DFT results

Compound, Space group, Method, Remark, Formation energy [eV per atom]
AlNi2In, P4/mmm, HSE06, -, -0.45
TaSi5CGe5, P3m1, PBEsol, -, 0.41
Fe4Co8Al3Si, Pm-3m, r²SCAN, -, -0.44
Zn2Cr4CAs, P-3m1, LDA, doubtful: it includes the strain energy of another functional's geometry, 0.13
Zr5BSn3, P6_3/mcm, rMS-RPBEl, doubtful: it includes the strain energy of another functional's geometry, -0.76
SbB4N5, I-4, SevenNet-l3i5 (machine-learned potential), -, -0.42
GaNi3, I4/mmm, LDA, doubtful: it includes the strain energy of another functional's geometry, -0.32
N2S3O, Cc, SOGGA11, doubtful: it includes the strain energy of another functional's geometry, 0.35